First-principles data

transition-state theory on r²SCAN+rVV10 run on bare molybdenum(110), reaction [C4H9S]* + Mo(cht)(CO)3 → [C4H9S]Mo(cht)(CO)2* + CO (Mo(cht)(CO)3 = tricarbonyl(cycloheptatriene)molybdenum) at a full inhibitor layer of butanethiol (bound by BuSH → C4H9S* + ½ H2; 5.9 per nm²), less one molecule per cell,, 1.54 nm² cell, gas at 10 Pa (remark: not checked against measurements; a structure isn't fully relaxed; from a constrained structure, not a true saddle; with estimated vibrations) finished: log10 of the pre-exponential factor for the reaction from the adsorbed state in s⁻¹ at 250 °C = 10.3, log10[k(250 °C)/s⁻¹] for the adsorbed precursor state reacting = -33.4
transition-state theory on r²SCAN+rVV10 run on bare W(110), reaction [CH3S]* + HfCp(NMe2)3 → NMe2* + [CH3S]Hf(C5H5)(NMe2)2 (HfCp(NMe2)3 = (cyclopentadienyl)tris(dimethylamido)hafnium) at a full inhibitor layer of methanethiol (bound by MeSH → CH3S* + ½ H2; 8.1 per nm²), 1.48 nm² cell, gas at 10 Pa (remark: not checked against measurements; from a constrained structure, not a true saddle; with estimated vibrations) finished: log10 of the pre-exponential factor for the reaction from the adsorbed state in s⁻¹ at 250 °C = 8.2, log10[k(250 °C)/s⁻¹] for the adsorbed precursor state reacting = -47.1
transition-state theory on r²SCAN+rVV10 run on amorphous Al₂O₃ with 7.2 OH/nm², reaction Mo(MeCp)(CO)2(NO) → Mo(MeCp)(CO)(NO)* + CO (Mo(MeCp)(CO)2(NO) = dicarbonyl(methylcyclopentadienyl)(nitrosyl)molybdenum) at a full inhibitor layer of (dimethylamino)trimethylsilane (bound by SiMe3(NMe2) + H* → SiC3H9* + C2H7N; 2.7 per nm²), 1.11 nm² cell, gas at 10 Pa (remark: not checked against measurements; an unconfirmed saddle; one patch of a glass that a learned potential made; the slab has a lower form; with estimated vibrations) finished: log10 of the pre-exponential factor for the reaction from the adsorbed state in s⁻¹ at 250 °C = 11.3, log10[k(250 °C)/s⁻¹] for the adsorbed precursor state reacting = -13.9
transition-state theory on r²SCAN+rVV10 run on bare copper(111), reaction Ru(EtCp)2 → Ru(EtCp)* + EtCp* (Ru(EtCp)2 = bis(ethylcyclopentadienyl)ruthenium) at a full inhibitor layer of hexanethiol (bound by HexSH → C6H13S* + ½ H2; 6.1 per nm²), less one molecule per cell,, 1.48 nm² cell, gas at 10 Pa (remark: not checked against measurements; from a constrained structure, not a true saddle; the inhibitors move aside, over an unknown barrier; with estimated vibrations) finished: log10 of the pre-exponential factor for the reaction from the adsorbed state in s⁻¹ at 250 °C = 13.9, log10[k(250 °C)/s⁻¹] for the adsorbed precursor state reacting = -44.1
transition-state theory on r²SCAN+rVV10 run on amorphous SiO2 with 4.1 OH per nm², reaction O-[C3H9Si]* + CoCp2 → O-Co(C5H5)* + [C3H9Si]C5H5 (CoCp2 = bis(cyclopentadienyl)cobalt) at a full inhibitor layer of (dimethylamino)trimethylsilane (bound by SiMe3(NMe2) + H* → SiC3H9* + C2H7N; 2.8 per nm²), less one molecule per cell,, 1.45 nm² cell, gas at 10 Pa (remark: not checked against measurements; a structure isn't fully relaxed; from a constrained structure, not a true saddle; one patch of a glass that a learned potential made; the slab has a lower form; with estimated vibrations) finished: log10 of the pre-exponential factor for the reaction from the adsorbed state in s⁻¹ at 250 °C = 10.8, log10[k(250 °C)/s⁻¹] for the adsorbed precursor state reacting = -19.9
transition-state theory on r²SCAN+rVV10 run on amorphous HfO₂ with 6.7 OH/nm², reaction O-H* + Hf(NMe2)4 → O-Hf(NMe2)3* + HNMe2 (Hf(NMe2)4 = tetrakis(dimethylamido)hafnium) at a full inhibitor layer of acetylacetone (enol) (bound by Hacac + OH* → C5H7O2* + H2O; 3.3 per nm²), 1.19 nm² cell, gas at 10 Pa (remark: not checked against measurements; a surface atom is drawn up, over an unknown barrier; from a constrained structure, not a true saddle; one patch of a glass that a learned potential made; the top may be a constrained point on the way into the layer; the true top may be higher; with estimated vibrations) finished: log10 of the pre-exponential factor for the reaction from the adsorbed state in s⁻¹ at 250 °C = 9.9, log10[k(250 °C)/s⁻¹] for the adsorbed precursor state reacting = -11.0
transition-state theory on r²SCAN+rVV10 run on a-Si₃N₄ with an areal density of 4.3 per nm² for NH₂ and 4.3 per nm² for NH, reaction W(CO)6 → WC6O6* (in which the surface's Si-N bond parts), 1.16 nm² cell, gas at 10 Pa (remark: this method missed its lab check on sticking probabilities; its edge-sharing tetrahedra may be unusually reactive; one patch of a glass that a learned potential made; the slab has a lower form) finished: log10 of the pre-exponential factor for the reaction from the adsorbed state in s⁻¹ at 250 °C = 11.3, log10[k(250 °C)/s⁻¹] for the adsorbed precursor state reacting = -0.2
transition-state theory on r²SCAN+rVV10 run on bare TiN(100), reaction Ru(dmbd)(CO)3 → Ru(CO)3* + dmbd* (Ru(dmbd)(CO)3 = tricarbonyl(2,3-dimethylbutadiene)ruthenium) at a full inhibitor layer of acetylacetone (enol) (bound by Hacac → C5H7O2* + ½ H2; 3.4 per nm²), less one molecule per cell,, 1.78 nm² cell, gas at 10 Pa (remark: not checked against measurements; from a constrained structure, not a true saddle; its electronic state is in doubt; with estimated vibrations) finished: log10 of the pre-exponential factor for the reaction from the adsorbed state in s⁻¹ at 250 °C = 11.1, log10[k(250 °C)/s⁻¹] for the adsorbed precursor state reacting = -12.5
transition-state theory on r²SCAN+rVV10 run on amorphous TiO₂ with 4.1 OH/nm², reaction Ru(tmm)(CO)3 → Ru(tmm)(CO)2* + CO (Ru(tmm)(CO)3 = tricarbonyl(trimethylenemethane)ruthenium) at a full inhibitor layer of bis(dimethylamino)dimethylsilane (bound by SiMe2(NMe2)2 + H* → SiC4H12N* + C2H7N; 2.0 per nm²), less one molecule per cell,, 1.46 nm² cell, gas at 10 Pa (remark: not checked against measurements; one patch of a glass that a learned potential made; with estimated vibrations) finished: log10 of the pre-exponential factor for the reaction from the adsorbed state in s⁻¹ at 250 °C = 12.7, log10[k(250 °C)/s⁻¹] for the adsorbed precursor state reacting = -3.9
transition-state theory on r²SCAN+rVV10 run on native oxide of molybdenum, modeled as amorphous MoO₃ with 4.1 OH per nm², reaction HfCl4 → HfCl3* + Cl*, 1.46 nm² cell, gas at 10 Pa (remark: this method missed its lab check on sticking probabilities; an upper limit; from a constrained structure, not a true saddle; one patch of a glass that a learned potential made; with estimated vibrations) finished: log10 of the pre-exponential factor for the reaction from the adsorbed state in s⁻¹ at 250 °C = 12.6, log10[k(250 °C)/s⁻¹] for the adsorbed precursor state reacting = 9.0
transition-state theory on r²SCAN+rVV10 run on bare ruthenium(0001), reaction [C2H5O]* + HfI4 → I* + [C2H5O]HfI3 at a full inhibitor layer of ethanol (bound by EtOH → C2H5O* + ½ H2; 5.7 per nm²), less one molecule per cell,, 1.57 nm² cell, gas at 10 Pa (remark: not checked against measurements; a lower path may exist; from a constrained structure, not a true saddle; the top may be a constrained point on the way into the layer; with estimated vibrations) finished: log10 of the pre-exponential factor for the reaction from the adsorbed state in s⁻¹ at 250 °C = 12.1, log10[k(250 °C)/s⁻¹] for the adsorbed precursor state reacting = 8.6
transition-state theory on r²SCAN+rVV10 run on Cu2O(100) with 5.6 bridging OH per nm² (a model of copper's native oxide), reaction [C5H7O2]* + Ru(EtCp)2 → EtCp* + [C5H7O2]Ru(EtCp)* (Ru(EtCp)2 = bis(ethylcyclopentadienyl)ruthenium) at a full inhibitor layer of acetylacetone (enol) (bound by Hacac + OH* → C5H7O2* + H2O; 2.8 per nm²), 1.43 nm² cell, gas at 10 Pa (remark: not checked against measurements; from a constrained structure, not a true saddle; the constraint may raise the top; with estimated vibrations) finished: log10 of the pre-exponential factor for the reaction from the adsorbed state in s⁻¹ at 250 °C = 14.0, log10[k(250 °C)/s⁻¹] for the adsorbed precursor state reacting = -17.6
transition-state theory on r²SCAN+rVV10 run on clean C54-TiSi₂(001), reaction Hf(NMe2)4 → C8H23HfN4* + H* (by C-H scission; Hf(NMe2)4 = tetrakis(dimethylamido)hafnium) at a full inhibitor layer of butylphosphonic acid (bound by BuPO3H2 → PC4H10O3* + H*; 3.8 per nm²), 1.57 nm² cell, gas at 10 Pa (remark: not checked against measurements; an unconfirmed saddle; the slab has a lower form; with estimated vibrations) finished: log10 of the pre-exponential factor for the reaction from the adsorbed state in s⁻¹ at 250 °C = 8.1, log10[k(250 °C)/s⁻¹] for the adsorbed precursor state reacting = -5.6
transition-state theory on r²SCAN+rVV10 run on bare Pt(111), reaction Ru(PhEt)(Et-chd) → C16H21Ru* + H* (by C-H scission; Ru(PhEt)(Et-chd) = (1-ethyl-1,4-cyclohexadiene)(ethylbenzene)ruthenium), 1.07 nm² cell, gas at 10 Pa (remark: this method missed its lab check on sticking probabilities; crowded by its periodic images; its electronic state is in doubt; the adsorbed molecule has a nearly broken bond; with estimated vibrations) finished: log10 of the pre-exponential factor for the reaction from the adsorbed state in s⁻¹ at 250 °C = 13.8, log10[k(250 °C)/s⁻¹] for the adsorbed precursor state reacting = 5.3
transition-state theory on r²SCAN+rVV10 run on native cobalt oxide, modelled as wurtzite CoO(0001) with 5.7 bridging OH/nm², reaction [C5H7O2]* + Ru(EtCp)2 → EtCp* + [C5H7O2]Ru(EtCp)* (Ru(EtCp)2 = bis(ethylcyclopentadienyl)ruthenium) at a full inhibitor layer of acetylacetone (enol) (bound by Hacac + OH* → C5H7O2* + H2O; 2.8 per nm²), 1.40 nm² cell, gas at 10 Pa (remark: not checked against measurements; a structure isn't fully relaxed; from a constrained structure, not a true saddle; with estimated vibrations) finished: log10 of the pre-exponential factor for the reaction from the adsorbed state in s⁻¹ at 250 °C = 13.3, log10[k(250 °C)/s⁻¹] for the adsorbed precursor state reacting = -49.4